{"compound": "pristine Rh(111)", "system": "ordered monolayer of the sulfonic acid C4H10O3S (R-SO3H → RSO3* + ½ H2, R = butyl)", "method": "r2SCAN+rVV10 on rev-vdW-DF2 geometries", "remark": "not checked against measurements; a small difference, which magnifies errors", "reaction energy per added molecule (on going from 3.22 to 4.02 per nm², negative if favourable) [eV]": -1.7, "reaction energy per added molecule (on going from 4.02 to 4.60 per nm², negative if favourable) [eV]": -1.6}
{"compound": "zincblende boron monophosphide", "space_group": "#216", "system": "point defect Bi_P", "method": "hybrid DFT (HSE06)", "only stable charge [e]": 0.00}
{"compound": "V_O–S complex near the o-Hf0.5Zr0.5O2(100)/a-SiO2 interface", "system": "at a depth of 0.7 Å in orthorhombic Hf0.5Zr0.5O2, measured from interface 1", "method": "TASK", "remark": "one site in one model; the defect moves or rebonds away from this site; includes a wider rearrangement of the stack; the same calculation in HSE06 missed its lab check", "transition level above valence band of orthorhombic Hf0.5Zr0.5O2 (+6/+2) [eV]": 1.34}
{"compound": "an As vacancy near the interface of pseudomorphic In0.5Al0.5As on In0.5Ga0.5As(001)", "system": "2.2 Å into the In0.5Al0.5As from interface 1, at a site bonded to 2 Al + 2 In", "method": "TASK", "remark": "one site in one model; the defect moves or rebonds away from this site; includes a wider rearrangement of the stack; not converged with the cell's size; the same calculation in HSE06 missed its lab check", "effective correlation energy U (charge -2) [eV]": -0.30}
{"compound": "AlH(CH3)2Cl + NiCl → Al(CH3)2Cl + NiHCl reaction with all species adsorbed on Al-terminated Ni2Al3(10-11)", "method": "r2SCAN+rVV10//rev-vdW-DF2", "remark": "the same calculation in rev-vdW-DF2 missed its lab check; no saddle was found on the path", "energy of the proposed path's top above the separately adsorbed reactants [eV]": 0.30}
{"compound": "Ir atom inserted into amorphous Y2O3", "system": "defect charge +3, E_F at mid-gap, mean over cells (lowest-energy site in each)", "method": "DD-PBE0 on r2SCAN geometries", "remark": "not checked against measurements; a learned potential made the glass; the glass settled further in some cells", "solution energy (against a free Ir atom) [eV]": -4.35}
{"compound": "gaseous SbH2(NMe2)", "system": "name: (dimethylamido)dihydridoantimony", "method": "G0W0@ωB97X-D3(BJ)//ωB97X-D3(BJ)", "remark": "not checked against measurements", "binding energy of occupied level 8 (counted from the highest, with levels of like energy grouped) [eV]": 15.5, "binding energy of occupied level 9 (counted from the highest, with levels of like energy grouped) [eV]": 18.2, "binding energy of occupied level 10 (counted from the highest, with levels of like energy grouped) [eV]": 20.4, "binding energy of occupied level 11 (counted from the highest, with levels of like energy grouped) [eV]": 22.9, "binding energy of occupied level 12 (counted from the highest, with levels of like energy grouped) [eV]": 27.5}
{"compound": "corundum (aluminum(III) oxide)", "system": "point defect Li_Al, charge -1, spin 1/2, about C1 symmetry, nucleus: Li with 5 O at 1.83 to 2.23 Å, part of the defect, 2.41 Å from the atom with the most spin", "method": "hybrid DFT (HSE06)", "principal ⁷Li hyperfine value (smallest in size) [MHz]": 1.43, "principal ⁷Li hyperfine value (middle in size) [MHz]": -4.26, "principal ⁷Li hyperfine value (largest in size) [MHz]": -4.34}
{"compound": "gas-phase reaction Ru(acac)2(CO) + cyclo[NHSiH2NHSiH2] → RuH(cyclo[NSiH2NHSiH2])(acac)2(CO)", "system": "second reactant: a molecular model of a silazane ring of two Si; surface modeled: silicon nitride; acac: acetylacetonate", "method": "transition-state theory with Eckart tunneling on ωB97M-V//ωB97X-D3(BJ)", "remark": "not checked against measurements; the pair has a much lower bound form, so the molecule may stay on the site instead; a structure keeps a stray imaginary mode", "log10 of the reaction probability per collision (100 °C, high-pressure limit)": -32.4, "log10 of the reaction probability per collision (200 °C, high-pressure limit)": -26.9, "log10 of the reaction probability per collision (300 °C, high-pressure limit)": -23.2, "log10 of the reaction probability per collision (400 °C, high-pressure limit)": -20.7}
{"compound": "pre-reaction complex of the gas-phase insertion TiF4 + SiHCl → Ti(SiHClF)F3", "system": "singlet spin state", "method": "ωB97M-V//ωB97X-D3(BJ)", "remark": "not checked against measurements", "enthalpy at 298 K relative to the separated reactants [kJ/mol]": -47.6}
{"compound": "α-cristobalite SiO2(101) with 4.9 single silanols per nm²", "system": "reaction O-Ta(NMe2)4* + NH3 → O-Ta(NH2)(NMe2)3* + HNMe2 (co-reactant's ligand exchange; following O-H* + Ta(NMe2)5 → O-Ta(NMe2)4* + HNMe2; the grafted Ta is bonded to one O of the surface), 1.63 nm² cell", "method": "rev-vdW-DF2//r2SCAN+rVV10", "remark": "not checked against measurements", "adsorption energy before reaction (negative if bound) [eV]": -0.48, "reaction energy (from the separated reactants to the separated products) [eV]": 0.26, "reaction energy (from the separated reactants to the separated products, at the best site found) [eV]": -0.10, "reaction energy (from the separated reactants to the adsorbed products, before desorption) [eV]": -0.51, "desorption energy of the gaseous product [eV]": 0.77}
{"compound": "N-doped InAs (F-43m, 5.6×10²⁰ cm⁻³, 3.12% of As sites substituted)", "system": "r2SCAN+rVV10 cell dimensions of the dopant-free crystal, periodic dopants in the neutral charge state, local point group -43m", "method": "DFT (r2SCAN)", "remark": "not checked against measurements", "mean nearest-neighbor distance of N [Å]": 2.260, "displacement of N from the lattice site [Å]": 0.00, "mean nearest-neighbor distance of the replaced atom in the undoped host [Å]": 2.634}